formula; space group; case; method; remark; result
α-Al2O3; R-3c; Zn on Al's site next to a vacancy of Al, charge -2, spin 1, about C1 symmetry, nucleus: O with 3 Al at 1.82 to 2.01 Å and 1 Zn at 2.15 Å, 4.92 Å from the atom with the most spin; DD-PBE0 on HSE06 geometries; -; "isotropic hyperfine interaction with the oxygen-17 nucleus -16.6 MHz; anisotropic ¹⁷O hyperfine coupling constant b (A∥ = a + 2b) -9.25 MHz; ¹⁷O CQ 2.51 MHz; local spin population from Voronoi analysis 0.104 electrons"
short-circuited capacitor of tetragonal P4mm KNbO3(001) with Rh-terminated RhAl(001) electrodes; -; 16 cation planes thick, ending in NbO2 below and KO above, CsCl-type RhAl strained to fit the film, abrupt single-domain model, polarized toward the top interface, at the interface that the polarization points away from; r2SCAN+rVV10; "not checked against measurements; the electrode is strained by up to 5.6%"; "areal density of O(film)–Rh(electrode) contacts 12.7 per nm²; min. contact length (film O to electrode Rh) 2.11 angstrom; average O(film)–Rh(electrode) bond length 2.11 angstrom; areal density of Nb(film)–Rh(electrode) contacts 25.4 per nm²; min. contact length (film Nb to electrode Rh) 2.95 angstrom; average Nb(film)–Rh(electrode) bond length 2.95 angstrom"
amorphous In-Zn mixed oxide with a molar In-to-Zn ratio of 2:1; -; "O atom (bonded to 1 In and 2 Zn; 3.68 Å from the defect) at interstitial H (charge -1; as a hydroxyl; nearest metals In at 2.4 Å, In at 2.5 Å, In at 2.6 Å, Zn at 2.6 Å and In at 2.9 Å)"; r2SCAN; "such values missed their lab check; a learned potential made the glass; the structure isn't a minimum in HSE06; it may ionize in a larger cell; metals trap two of the electrons, and in HSE06 such forms are almost never as stable as charge +1; includes a lasting rearrangement of the glass"; "C_Q(¹⁷O) 5.67 MHz; asymmetry parameter of the nuclear quadrupole interaction 0.37"
a-InGaZnO4 at a low density of 5.24 g/cm³; -; "O vacancy holding one H (charge 0; as H on metal; the missing O was bonded to 2 In and 1 Ga; nearest metals Ga at 1.9 Å, In at 2.3 Å, In at 2.4 Å, In at 2.9 Å and Ga at 3.2 Å)"; HSE06 on r2SCAN geometries; "not checked against measurements; a learned potential made the glass; this form is never the stable one in HSE06"; "standard deviation of the complete electron paramagnetic resonance line shape from hyperfine coupling to indium, gallium and hydrogen nuclei 727.8 mT; rms width of the whole ESR spectrum from In, Ga and H hyperfine coupling with the dominant nucleus omitted 19.0 mT; spin participation number divided by the number of atoms in the cell (N ≈ 170) 0.027"
hafnon (hafnium(IV) silicate); -; point defect Co_Hf, charge +1, spin 3, about C1 symmetry, nucleus: O with 1 Si at 1.62 Å, 1 Co at 2.03 Å and 1 Hf at 2.11 Å, 2.03 Å from the atom with the most spin; HSE06; "a lower, rearranged state exists; the ground state is unsure"; "smallest-magnitude principal value of the ¹⁷O hyperfine tensor -4.63 MHz; intermediate-magnitude principal value of the ¹⁷O hyperfine tensor -5.14 MHz; ¹⁷O HFC principal value Aii (greatest in magnitude) -18.6 MHz; core-polarization contribution to the ¹⁷O isotropic hyperfine coupling constant 3.43 MHz"
4H-carborundum; P6_3mc, no. 186; Si_C-Ge_Si associate, at the h site of Si and the k site of C, spin moment 1 μB in charge state +1 and 0 μB in charge state 0; HSE06; "the same atoms are lower as another defect; such values missed their lab check"; emission linewidth at 0 K for electron capture by the +1 charge state 0.40 eV
elemental tantalum (Ta); Im-3m, no. 229; diffusion of interstitial Ir; PBEsol on r2SCAN geometries; not checked against measurements; formation energy of the highest transition state for Ir migration, referenced to bulk Ir 3.14 eV
interstitial H near the interface of HfO2 on Si(001); -; 7.9 Å into the Si from interface 2, the lower (001) face of Si against HfO2, bonded to 2 Si at charge +1, bonded to 1 Si at charge -1; HSE06; "one site in one model; this method missed its lab check"; isotropic HFCC (29Si) of the atom with the largest spin population, charge state 0 -141.0 MHz